Within DFT-r2SCAN, a (001) slab of In$_2$Ta$_3$Cl$_9$ (space group C2/m) is found to have a surface energy of 0.09 J/m2.
Within r2SCAN+U+rVV10, Sc$_2$Ti$_2$O$_7$ (space group C2/m) is found to have a volume of 13.0 Å³/atom.
GaGeO$_3$ (space group Cc) was studied in DFT-r2SCAN, where its density equals 5.08 g/cm³, its energy above competing phases equals 240 meV/atom and its cohesive energy equals 4.67 eV/atom.
Within DFT-r2SCAN, MnPtO4 (space group I41md) is found to have a net magnetic moment of 0.00 μB/atom.